Calculated properties

SrPd4P2 in No. 136 by r2SCAN meta-GGA -> bulk modulus B0 123 GPa
Sc3NbMn8 in No. 1 by r2SCAN meta-GGA -> bulk modulus B0 68 GPa
Y2MgS3 in No. 164 by r2SCAN meta-GGA -> bulk modulus B0 88 GPa
EuPd3 in Pm-3m by r2SCAN meta-GGA -> bulk modulus B0 113 GPa